Compound, Symmetry, Functional, Electron effective mass [m₀], lab value
zinc-blende aluminium arsenide, F-43m, SCAN, 0.31, "electron mass = 0.34 m_e (300 K, density-of-states, per valley)"